{"formula": "NbTi2TaGe4", "sg": "Pmmm, no. 47", "case": "at 16 GPa", "xc": "r2SCAN", "a-axis length [angstrom]": 3.543, "length of lattice vector b [angstrom]": 4.540, "unit-cell parameter c [angstrom]": 7.428, "mass density [g cm⁻³]": 9.173, "average nearest-neighbor distance ⟨d_NN⟩ [angstrom]": 2.545, "average distance from the Ge site to its 12 nearest neighbors [angstrom]": 2.793}
{"formula": "B6P5N", "sg": "Cm, no. 8", "xc": "PBEsol", "direction-averaged hole mass m_h (harmonic mean) [m_e]": 0.308}